crystal, system, theory, remark, desorption energy of the volatile etch product [eV]
"fluorinated β-Ga2O3(010), with 11.6 F per nm²", "reaction GaI3* → Ga vacancy + GaI3(g) at a top Ga atom (originally bonded to 3 F and 2 O), 1.37 nm² cell", RPBE//r2SCAN+rVV10, "not checked against measurements; a state may be metastable; the surface is metastable, as it has a lower form", 1.30
β-ZrF4(100) with one added ZrF4 unit, "reaction Zr(CH3)* + 3 F* → ZrF3(CH3)(g) at the added Zr atom (originally bonded to 6 F), 1.54 nm² slab cell", r2SCAN+rVV10, not checked against measurements, 2.01